Calculated properties

At the r²SCAN+rVV10 with HSE06 band edges level, the H_i defect in KLaTe2 (R-3m) (in the growth limit that most favours this defect) shows a charge-state +1 formation energy (EF at the VB maximum) of 0.84 eV and a charge-state -1 formation energy (EF at the VB maximum) of 2.82 eV.